DFT results

SiMeCl3 adsorbed on fluorinated α-Al2O3(0001), with 15.3 bridging F per nm², coverage 0.73 per nm², intact | HSE06-D3//r²SCAN+rVV10 (remark: not checked against measurements) | adsorption energy (negative if bound) -0.45 eV
Br* on clean NiAl(110), coverage 1.08 per nm² | RPBE (remark: the same calculation in r2SCAN+rVV10 missed its lab check) | adsorption energy (negative if bound) -2.49 eV | binding energy relative to ½ Br2 (negative = more stable than ½ Br2) -1.37 eV
Sn(NMe2)4 adsorbed on TiN(111), with a full layer of O in the places of the next N, coverage 1.08 per nm², intact | r²SCAN+rVV10 (remark: not checked against measurements; an idealized termination; a bond of the surface opens) | adsorption energy (negative if bound) -1.75 eV
Mo(NMe2)4 adsorbed on Mo(110), with half a layer of O in threefold hollows (2×1), coverage 0.89 per nm², intact | rev-vdW-DF2 (remark: not checked against measurements) | adsorption energy (negative if bound) -2.26 eV
Hf(NMe2)4 adsorbed on amorphous Si2N2O with 1.7 NH2, 3.4 OH and 3.4 NH per nm², coverage 0.85 per nm², intact | HSE06-D3//r²SCAN+rVV10 (remark: not checked against measurements; one small patch, and a learned potential made the glass; the surface is metastable, as it has a lower form) | adsorption energy (negative if bound) -1.40 eV
SiH3CH2CHCH2 adsorbed on Ni/Si-terminated NiSi(010) (axes b < a < c) | r²SCAN+rVV10//rev-vdW-DF2 (remark: the same calculation in rev-vdW-DF2 missed its lab check) | adsorption energy E_ads (negative = bound) -3.19 eV | formation energy E_f with respect to gaseous CH4, SiH4 and H2 0.21 eV
SiH3/monolayer MoS2, freestanding, coverage 0.72 per nm², intact | r²SCAN+rVV10 (remark: not checked against measurements; the gap nearly closes, so it's sensitive to the cell and method) | adsorption energy (negative if bound) -0.50 eV
atomic Cl adsorbed on Si(111), with one CH3 on each top Si atom, coverage 0.87 per nm² | RPBE-D3//r²SCAN+rVV10 (remark: not checked against measurements; the gap nearly closes, so it's sensitive to the cell and method) | adsorption energy (negative if bound) -1.15 eV | binding energy relative to ½ Cl2 (negative = more stable than ½ Cl2) 0.14 eV
BH3 adsorbed on Si0.5Ge0.5(100)-(2×1), with one H on each dimer atom, coverage 0.82 per nm², intact | RPBE-D3//r²SCAN+rVV10 (remark: not checked against measurements; one random arrangement of the alloy; counts from the monomer, though the vapour can be largely dimers) | adsorption energy (negative if bound) -0.81 eV
Ru(Me-amd)2(CO)2 adsorbed on Ru(10-15) precovered with 5.9 CO per nm², 1.69 nm² cell, Me-amd: N,N'-dimethylacetamidinate | RPBE//rev-vdW-DF2 (remark: the same calculation in rev-vdW-DF2 missed its lab check on clean surfaces) | adsorption energy E_ads (negative = bound) 0.66 eV
C2H4(ads) on CoSi2(110) with Co/Si termination | optB88-vdW//rev-vdW-DF2 (remark: the same calculation in rev-vdW-DF2 missed its lab check) | adsorption energy E_ads (negative = bound) -1.48 eV | energy of formation from CH4(g) and H2(g) 0.83 eV
adsorbed TaCl5 on amorphous InGaZnO4 at an OH coverage of 6.9 groups per nm², coverage 0.86 per nm², intact | RPBE-D3//r²SCAN+rVV10 (remark: not checked against measurements; one small patch, and a learned potential made the glass; the surface is metastable, as it has a lower form; at best metastable, as a reacted form is lower in r2SCAN+rVV10; a bond of the surface opens) | adsorption energy (negative if bound) -2.26 eV
HfCp(NMe2)3 adsorbed on bare RuAl(110), coverage 1.00 per nm², intact | r²SCAN+rVV10 (remark: this method missed its lab check; partly dissociated, with a bond stretched by over 18%; at best metastable, as a reacted form is lower in r2SCAN+rVV10) | adsorption energy (negative if bound) -3.12 eV
aniline adsorbed on amorphous SiO2 with 4.1 OH per nm², coverage 0.69 per nm², intact | RPA@PBEsol//r²SCAN+rVV10 (remark: the same calculation in CCSD(T)-corrected RPA+rSE missed its lab check; one small patch, and a learned potential made the glass; the surface is metastable, as it has a lower form) | adsorption energy (negative if bound) -0.85 eV
CHF3 adsorbed on β-Si3N4(0001) with 6.0 NH2 and 6.0 NH per nm², coverage 0.67 per nm², intact | rev-vdW-DF2//r²SCAN+rVV10 (remark: not checked against measurements) | adsorption energy (negative if bound) -0.37 eV
acetylacetone (enol) adsorbed on chlorinated monoclinic HfO2(-111), with 2.3 terminal Cl and 6.9 bridging Cl per nm², coverage 0.76 per nm², intact | rev-vdW-DF2//r²SCAN+rVV10 (remark: not checked against measurements) | adsorption energy (negative if bound) -0.48 eV